Calculations on the reaction C3H9Si* → CH3* + C2H6Si* at a full inhibitor layer of (dimethylamino)trimethylsilane (bound by SiMe3(NMe2) → SiC3H9* + C2H6N*; 1.1 per nm²) on ruthenium (0001) surface with an ordered (2×2) oxygen adlayer in hcp hollows at 1/4 monolayer coverage (lateral cell area: 1.76 nm²) with rev-vdW-DF2//r²SCAN+rVV10 (remark: r2SCAN+rVV10 missed its lab check on layers' densities and losses; the products may lie far above their lowest places) yield a reaction energy (to the adsorbed products) of 0.87 eV.

With transition-state theory on rev-vdW-DF2//r²SCAN+rVV10, we obtain for the reaction RuCpEt(CO)2 → Ru(C5H5)Et(CO)* + CO* (RuCpEt(CO)2 = dicarbonyl(cyclopentadienyl)(ethyl)ruthenium) at a full inhibitor layer of acetylacetone (enol) (bound by Hacac → C5H7O2* + ½ H2; 3.4 per nm²), less one molecule per cell, on clean TiN(100) surface (1.78 nm² supercell, gas pressure 10 Pa) (remark: not checked against measurements; an unconfirmed saddle; its electronic state is in doubt; with estimated vibrations) a log10 of the rate constant of the reaction from the adsorbed state in s⁻¹ (250 °C) of -7.7.

Calculations on the reaction Mo(NMe2)4 → C8H23MoN4* + H* (by C-H scission; Mo(NMe2)4 = tetrakis(dimethylamido)molybdenum) at a full inhibitor layer of aniline (bound by aniline → C6H6N* + ½ H2; 2.7 per nm²), less one molecule per cell, on bare W(110) (1.48 nm² cell, gas at 10 Pa) with transition-state theory on r²SCAN+rVV10 (remark: not checked against measurements; an unconfirmed saddle; its electronic state is in doubt; with estimated vibrations) yield a Arrhenius activation energy of the reaction from the adsorbed state (250 °C) of 0.47 eV, a log10 of the prefactor of the reaction from the adsorbed state in s⁻¹ (250 °C) of 8.6 and a log10 of the rate constant of the reaction from the adsorbed state in s⁻¹ (250 °C) of 4.1.

With rev-vdW-DF2//r²SCAN+rVV10, we obtain for the reaction O-H* + Hf(NMe2)4 → O-Hf(NMe2)3* + HNMe2 (Hf(NMe2)4 = tetrakis(dimethylamido)hafnium) at a full inhibitor layer of 3-hexyne (bound by hexyne → C6H10*; 0.6 per nm²) on amorphous RuO2 film on Ru(0001) bearing 3.8 OH/nm² (model of the native oxide on Ru) (lateral cell area: 1.57 nm²) (remark: not checked against measurements; an unconfirmed saddle; its electronic state is in doubt; one patch of a glass that a learned potential made) a transition-state energy (relative to the separated reactants) of -1.99 eV, an activation barrier (from the adsorbed state) of 0.61 eV and a shift of the transition-state energy by the inhibitor (inhibited less uninhibited surface, each at its best site) of 0.80 eV.

With transition-state theory on ωB97M-V//r²SCAN+rVV10, we obtain for the reaction [C6H5O3P]H* + Hf(NMe2)4 → [C6H5O3P]Hf(NMe2)3* + HNMe2 (Hf(NMe2)4 = tetrakis(dimethylamido)hafnium) at a full inhibitor layer of phenylphosphonic acid (bound by PhPO3H2 + OH* → PC6H5O3* + H* + H2O; 3.3 per nm²) on a-HfO2 slab with 6.7 surface OH per nm² (1.19 nm² supercell, gas pressure 10 Pa) (remark: not checked against measurements; from a constrained structure, not a true saddle; one patch of a glass that a learned potential made; the separated products may be too high; the top may be a constrained point on the way into the layer; with estimated vibrations) a log10 of the net rate per site in s⁻¹, ignoring competing reactions (150 °C) of -5.4, a log10 of the net rate per site in s⁻¹, ignoring competing reactions (250 °C) of -5.4 and a log10 of the net rate per site in s⁻¹, ignoring competing reactions (350 °C) of -5.4.

With transition-state theory on optB88-vdW//r²SCAN+rVV10, we obtain for the reaction Si(OH)(OtBu)3 → C12H27O4Si* + H* (by C-H scission; Si(OH)(OtBu)3 = tris(tert-butoxy)(hydroxy)silane) on pristine Cu(111) (1.48 nm² supercell, gas pressure 10 Pa) (remark: r2SCAN+rVV10 missed its lab check on sticking probabilities; assumes that the H is carried off; with estimated vibrations) a log10 of the net rate per site in s⁻¹, ignoring competing reactions (150 °C) of -5.2, a log10 of the net rate per site in s⁻¹, ignoring competing reactions (250 °C) of -4.4, a log10 of the net rate per site in s⁻¹, ignoring competing reactions (350 °C) of -3.9 and a log10 of the net rate per site in s⁻¹, ignoring competing reactions (450 °C) of -3.6.

Calculations on the reaction HfCp2Me2 → HfC6H8* + C5H5* + CH3* (in which further bonds part too; HfCp2Me2 = bis(cyclopentadienyl)dimethylhafnium) on bare Mo(110) (1.12 nm² cell) with rev-vdW-DF2//r²SCAN+rVV10 (remark: not checked against measurements; other bonds change too) yield a reaction energy (from the separated reactants to the adsorbed products, with the surface annealed) of -3.38 eV.

With transition-state theory on rev-vdW-DF2//r²SCAN+rVV10, we obtain for tricarbonyl(trimethylenemethane)ruthenium adsorbed on a full inhibitor layer of (dimethylamino)trimethylsilane (bound by SiMe3(NMe2) → SiC5H14N* + H*; 2.7 per nm²), less one molecule per cell, on bare Si-Co-Si-terminated CoSi2(111) surface (1.10 nm² supercell, gas pressure 10 Pa) (remark: not checked against measurements; with estimated vibrations) a log10 of the equilibrium fractional coverage by the intact molecule, ignoring reactions (250 °C) of -8.2.